DFT results

Crystal & Symmetry & Case & Functional & Remark & Principal ⁷⁵As hyperfine value (smallest in size) [MHz] & Principal ⁷⁵As hyperfine value (middle in size) [MHz] & Principal ⁷⁵As hyperfine value (largest in size) [MHz] \\
\hline
zinc-blende GaAs & F-43m & vanadium (V, which isn't a vacancy) on Ga's site, charge 0, spin 1, about Td symmetry, nucleus: As with 4 Ga at 2.45 to 2.46 Å, 6.18 Å from the atom with the most spin, mean of 12 alike & HSE06 & the isotropic part lacks core polarization; in a test radical the isotropic part was over 25% off the all-electron value & -0.77 & -0.80 & -2.66 \\